Computed values

L12 LaPd3(111) surface, d_slab = 7.3 Å by DFT-PBE => nearest-neighbor distance averaged over all atoms 2.919 Å, geometric slab thickness excluding atomic radii 5.125 Å, minimum nearest-neighbour distance 2.900 Å
ZrGeO4(001) surface (space group I41/a), d_slab = 10.5 Å by DFT-PBEsol => nearest-neighbor distance averaged over all atoms 1.833 Å, geometric slab thickness excluding atomic radii 9.680 Å, minimum nearest-neighbour distance 1.777 Å
Ti2SiGe3 (space group C2), (100) surface, 4.3 Å film by DFT-PBEsol => nearest-neighbor distance averaged over all atoms 2.550 Å, geometric slab thickness excluding atomic radii 2.909 Å, minimum nearest-neighbour distance 2.533 Å
PbSnSe2(100) surface (space group P4/nmm), d_slab = 8.7 Å by DFT-PBE => nearest-neighbor distance averaged over all atoms 2.836 Å, geometric slab thickness excluding atomic radii 6.577 Å, minimum nearest-neighbour distance 2.805 Å
MoSn2S6 (space group R-3), two-dimensional crystal, 2 ML by rev-vdW-DF2 (remark: doubtful: the cells may differ in a second way, such as a distortion that only some of them made, so their differences needn't come from the stated change) => nearest-neighbor distance averaged over all atoms 2.445 Å, thickness d from the bottommost to the topmost atom 8.361 Å, mean layer spacing 5.552 Å
Cu2Sb-type MnAlGe(100) surface (space group P4/nmm), d_slab = 3.8 Å by DFT-PBEsol => nearest-neighbor distance averaged over all atoms 2.498 Å, geometric slab thickness excluding atomic radii 2.622 Å, minimum nearest-neighbour distance 2.491 Å
PtNiSi2 (space group Pmc21), (010) surface, 5.8 Å film by DFT-PBEsol => nearest-neighbor distance averaged over all atoms 2.299 Å, geometric slab thickness excluding atomic radii 4.505 Å, minimum nearest-neighbour distance 2.274 Å
PtPdGe2(010) surface (space group Pmc21), d_slab = 18.5 Å by DFT-PBEsol => nearest-neighbor distance averaged over all atoms 2.470 Å, geometric slab thickness excluding atomic radii 17.12 Å, minimum nearest-neighbour distance 2.431 Å
Ge4Te3Se, two-dimensional crystal by DFT-PBE => nearest-neighbor distance averaged over all atoms 2.662 Å, thickness d from the bottommost to the topmost atom 3.079 Å, lattice parameter a 8.396 Å, unit cell dimension b 8.717 Å, average distance from Se to its 3 nearest neighbors 2.605 Å, average distance from Te to its 3 nearest neighbors 2.845 Å
TiWC(11-20) surface (space group P3m1), d_slab = 4.5 Å by DFT-PBE => nearest-neighbor distance averaged over all atoms 2.048 Å, geometric slab thickness excluding atomic radii 3.038 Å, minimum nearest-neighbour distance 2.020 Å
TaW2 (space group Fmmm), (100) surface, 8.0 Å film by DFT-PBEsol (remark: doubtful: the cells may differ in a second way, such as a distortion that only some of them made, so their differences needn't come from the stated change) => nearest-neighbor distance averaged over all atoms 2.589 Å, geometric slab thickness excluding atomic radii 6.271 Å, minimum nearest-neighbour distance 2.473 Å
CoB (space group Pnma), (001) surface, 5.8 Å film by DFT-PBEsol => nearest-neighbor distance averaged over all atoms 1.886 Å, geometric slab thickness excluding atomic radii 4.574 Å, minimum nearest-neighbour distance 1.725 Å
Al3In(100) surface (space group I4/mmm), d_slab = 8.4 Å by DFT-PBE => nearest-neighbor distance averaged over all atoms 2.967 Å, geometric slab thickness excluding atomic radii 7.176 Å, minimum nearest-neighbour distance 2.911 Å
ScInN2 (space group P4/mmm), (110) surface, 6.8 Å film by DFT-PBEsol => nearest-neighbor distance averaged over all atoms 2.224 Å, geometric slab thickness excluding atomic radii 4.623 Å, minimum nearest-neighbour distance 2.167 Å
Ge4SSeTe2 (space group Pm), sheet, 2 layers by rev-vdW-DF2 => nearest-neighbor distance averaged over all atoms 2.585 Å, thickness d from the bottommost to the topmost atom 19.72 Å, mean layer spacing 11.36 Å
La2FeO2S2(010) surface (space group C2/m), d_slab = 7.8 Å by DFT-PBEsol => nearest-neighbor distance averaged over all atoms 2.194 Å, geometric slab thickness excluding atomic radii 5.725 Å, minimum nearest-neighbour distance 1.915 Å